Calculated properties

r2SCAN run on MgZnO2 in space group Pmc2₁ with 1.56% Cl substitution on the O sublattice, 6.6×10²⁰ cm⁻³, ordered alloy, periodic array of neutral dopants, site beside 2 Mg and 2 Zn, at the undoped r2SCAN lattice, a competing form, moved to the site beside 2 Mg and 2 Zn, site symmetry m (remark: not checked against measurements) finished: energy relative to the preferred form with site symmetry m = 0.27 eV, mean nearest-neighbor distance of Cl = 2.379 Å, shortest nearest-neighbor distance of Cl = 2.357 Å, longest nearest-neighbor distance of Cl = 2.435 Å, displacement of Cl from the lattice site = 0.08 Å
r2SCAN run on Si3Ge in the P-4m2 structure with 2.08% substitution of Ge by N (2.5×10²⁰ cm⁻³), ordered alloy, periodic array of neutral dopants, at the undoped r2SCAN lattice, a competing form, site symmetry -42m (remark: not checked against measurements) finished: energy relative to the preferred form with site symmetry m = 0.28 eV, mean nearest-neighbor distance of N = 2.038 Å, displacement of N from the lattice site = 0.00 Å
r2SCAN run on substitutionally Sb-doped MgZnO2 (Pmc21, 12.5% of Zn sites, 2.6×10²¹ cm⁻³), ordered alloy, periodic array of neutral dopants, at the undoped r2SCAN lattice, a competing form, site symmetry m (remark: not checked against measurements) finished: energy relative to the preferred form with site symmetry m = 0.18 eV, mean nearest-neighbor distance of Sb = 2.218 Å, shortest nearest-neighbor distance of Sb = 2.204 Å, longest nearest-neighbor distance of Sb = 2.240 Å, displacement of Sb from the lattice site = 0.31 Å
r2SCAN run on InGaZnO4:As (R3m, 11.1% substitution on the In site, [As] = 1.4×10²¹ cm⁻³), crystal with Ga and Zn in separate layers, periodic array of neutral dopants, at the undoped r2SCAN lattice, second-lowest competing form, site symmetry m (remark: not checked against measurements) finished: energy relative to the preferred form with site symmetry m = 0.04 eV, mean nearest-neighbor distance of As = 2.177 Å, shortest nearest-neighbor distance of As = 1.968 Å, longest nearest-neighbor distance of As = 2.402 Å, displacement of As from the lattice site = 0.07 Å